{"formula": "InGaZnO₄:Nb (R3m, 25% substitution on the Zn site, [Nb] = 3.1×10²¹ cm⁻³)", "case": "crystal with Ga and Zn in separate layers, periodic array of neutral dopants, at the undoped r2SCAN lattice, no spin-orbit coupling", "xc": "HSE06 on r2SCAN geometries", "remark": "not checked against measurements; the valence band edge is ill-defined", "mean energy of the majority-spin Nb d level in the conduction band (above the valence band edge) [eV]": 3.37, "bottom of the majority-spin Nb d level in the conduction band (above the valence band edge) [eV]": 3.27, "top of the majority-spin Nb d level in the conduction band (above the valence band edge) [eV]": 3.47, "filling of the majority-spin Nb d level in the conduction band [%]": 100, "share on Nb of the majority-spin Nb d level in the conduction band [%]": 79}
{"formula": "Al₃Lu", "sg": "Pm3̄m", "case": "V_Al center", "xc": "r²SCAN", "remark": "not checked against measurements", "migration volume ΔVm [Å^3]": 4.0, "harmonic transition state theory (hTST) attempt frequency [THz]": 6.0, "absolute value of the saddle-point imaginary phonon frequency [THz]": 3.5}